Computed values

## tetragonal Cu1 In2 Sn1 Sr1 (I4mm, tetragonal), same cell size and shape as SrAgIn2Sn
HSE06 results
density of states N(E) averaged over approximately E_F ± 0.2 eV: 0.187 states/eV per atom

## hexagonal Mn3Ge, uniaxially strained by -2.25% along [0001]
PBEsol results
density of states N(E) averaged over approximately E_F ± 0.2 eV: 1.253 states/eV per atom
spin polarization P close to the Fermi level: 53.49 %
highest spin moment of any atom: 1.427 Bohr magnetons
strain energy per atom: 6.337 meV atom⁻¹
uniaxial stress (tension positive): -8.034 GPa
experiment: unstrained Mn3Ge (hexagonal, P63/mmc): ordered moment 2 μB (for Mn, neutron diffraction)

## Sb3Se2 (R-3m), on the lattice of Sb3Te2
r2SCAN+SOC results
density of states N(E) averaged over approximately E_F ± 0.2 eV: 0.773 states/eV per atom

## VPd2Ag (P4/mmm)
optPBE-vdW results
density of states N(E) averaged over approximately E_F ± 0.2 eV: 0.968 states/eV per atom
average v_F: 3.271 10⁵ m/s

## TiRh2In (Fm-3m)
HSE06 results
density of states N(E) averaged over approximately E_F ± 0.2 eV: 0.611 states/eV per atom
average v_F: 3.659 10⁵ m/s

## orthorhombic Ca1 La1 Ni1 (Cmcm, orthorhombic)
PBEsol results
density of states N(E) averaged over approximately E_F ± 0.2 eV: 0.884 states/eV per atom
shear modulus (VRH average): 12.03 GPa
aggregate Young's modulus Y (VRH): 32.26 GPa
ν (Hill average): 0.341
longitudinal sound speed in the polycrystalline material: 3.255 km/s
transverse acoustic velocity v_T in polycrystalline form: 1.599 km/s

## CuPd2 (I4/mmm)
revTPSS results
density of states N(E) averaged over approximately E_F ± 0.2 eV: 1.240 states/eV per atom
average v_F: 3.071 10⁵ m/s

## YScC (P2/m), +2.4% uniaxial strain along [010], other dimensions held
HISS+SOC results
density of states N(E) averaged over approximately E_F ± 0.2 eV: 0.301 states/eV per atom
strain energy per atom: 7.035 meV atom⁻¹
uniaxial stress (tension positive): 4.607 GPa

## tetragonal Ca2 Cu1 O4 (I4/mmm, tetragonal), same cell size and shape as Sr2CuO4
TM results
density of states N(E) averaged over approximately E_F ± 0.2 eV: 0.533 states/eV per atom

## tetragonal Mn3 Nb2 V1 (P4/mmm, tetragonal)
MS-PBEl results
density of states N(E) averaged over approximately E_F ± 0.2 eV: 0.336 states/eV per atom

## tetragonal Pt1 Ta1 Zr1 (P4/nmm, tetragonal)
MS2 results
density of states N(E) averaged over approximately E_F ± 0.2 eV: 0.690 states/eV per atom

## cubic Ni1 P1 Zn1 (F-43m, cubic)
LDA results
density of states N(E) averaged over approximately E_F ± 0.2 eV: 0.520 states/eV per atom
average v_F: 5.785 10⁵ m/s

## WNi2 (Immm), +1% biaxial strain in the (001) plane
WC results
density of states N(E) averaged over approximately E_F ± 0.2 eV: 0.614 states/eV per atom
average v_F: 4.150 10⁵ m/s

## Y3Au2Ge (P4/mmm)
BLYP results
density of states N(E) averaged over approximately E_F ± 0.2 eV: 0.790 states/eV per atom

## tetragonal Al1 Cu4 Mg3 (P4/mmm, tetragonal)
PBEsol results
density of states N(E) averaged over approximately E_F ± 0.2 eV: 0.271 states/eV per atom

## tetragonal Ru1 Sn2 (I4/mcm, tetragonal), -2% (110) biaxial strain
HSE06 results
density of states N(E) averaged over approximately E_F ± 0.2 eV: 0.464 states/eV per atom
strain energy per atom: 14.04 meV atom⁻¹
average in-plane stress (σ_xx + σ_yy)/2 (tensile > 0): -5.976 GPa

## TiRh2Al (P4/mmm)
LDA results
density of states N(E) averaged over approximately E_F ± 0.2 eV: 0.753 states/eV per atom
average v_F: 3.048 10⁵ m/s

## orthorhombic Al1 Lu2 Pt1 (Amm2, orthorhombic)
BEEF-vdW results
density of states N(E) averaged over approximately E_F ± 0.2 eV: 0.860 states/eV per atom
average v_F: 2.989 10⁵ m/s

## rhombohedral ordered CdS0.2Se0.6Te0.2 (R3m, rhombohedral)
N12 results
density of states N(E) averaged over approximately E_F ± 0.2 eV: 0.160 states/eV per atom

## tetragonal Ag1 Cd1 Y2 (P4/mmm, tetragonal), -1.2% (001) biaxial strain
optB86b-vdW results
density of states N(E) averaged over approximately E_F ± 0.2 eV: 1.008 states/eV per atom
average v_F: 2.814 10⁵ m/s
strain energy per atom: 1.706 meV atom⁻¹
average in-plane stress (σ_xx + σ_yy)/2 (tensile > 0): -0.556 GPa

## orthorhombic dipalladium silicide (Immm, orthorhombic), same cell size and shape as Cu2Si
HSE06 results
density of states N(E) averaged over approximately E_F ± 0.2 eV: 0.324 states/eV per atom
average v_F: 9.796 10⁵ m/s

## tetragonal Pd1 Ru1 Sc2 (P4/mmm, tetragonal)
HSE06 results
remark: doubtful
density of states N(E) averaged over approximately E_F ± 0.2 eV: 0.213 states/eV per atom

## Ti4Ru3In (P4/mmm)
r2SCAN+rVV10 results
density of states N(E) averaged over approximately E_F ± 0.2 eV: 0.431 states/eV per atom

## tetragonal Ba2 Li1 N1 Te1 (P4/mmm, tetragonal)
r2SCAN results
density of states N(E) averaged over approximately E_F ± 0.2 eV: 0.153 states/eV per atom

## Zr2InN (P63/mmc), +2% biaxial strain in the (11-20) plane, other dimensions held
PBEsol results
density of states N(E) averaged over approximately E_F ± 0.2 eV: 0.429 states/eV per atom
strain energy per atom: 13.81 meV atom⁻¹
average in-plane stress (σ_xx + σ_yy)/2 (tensile > 0): 6.169 GPa

## orthorhombic B3 V2 (Cmcm, orthorhombic), -1% (001) biaxial strain
r2SCAN+D3(BJ) results
density of states N(E) averaged over approximately E_F ± 0.2 eV: 0.361 states/eV per atom
strain energy per atom: 3.706 meV atom⁻¹
average in-plane stress (σ_xx + σ_yy)/2 (tensile > 0): -7.527 GPa

## Mo2RhNi (Pmmm)
r2SCAN+rVV10 results
density of states N(E) averaged over approximately E_F ± 0.2 eV: 0.751 states/eV per atom
average v_F: 3.622 10⁵ m/s

## TaSnSSe3 (P3m1)
PBEsol results
density of states N(E) averaged over approximately E_F ± 0.2 eV: 0.596 states/eV per atom

## hexagonal Cu2 Ga1 Zr1 (P6_3/mmc, hexagonal)
MS0 results
density of states N(E) averaged over approximately E_F ± 0.2 eV: 0.415 states/eV per atom

## tetragonal Pd2 Sr1 Zr1 (P4/mmm, tetragonal)
PBEsol+SOC results
density of states N(E) averaged over approximately E_F ± 0.2 eV: 0.664 states/eV per atom

## orthorhombic Si2 Ta3 Ti1 (Fmm2, orthorhombic)
optB88-vdW results
density of states N(E) averaged over approximately E_F ± 0.2 eV: 0.626 states/eV per atom

## hexagonal ordered Sn0.5Ge0.5 (P-6m2, hexagonal), -3% [0001] uniaxial strain, lateral dimensions fixed
r2SCAN results
density of states N(E) averaged over approximately E_F ± 0.2 eV: 0.034 states/eV per atom
strain energy per atom: 11.29 meV atom⁻¹
uniaxial stress (tension positive): -4.097 GPa